First-principles data

Within DFT-r2SCAN, the GaCd2CuS4 (010) surface (Cm) (thickness t = 3.9 Å) is found to have an ionization energy of 5.4 eV.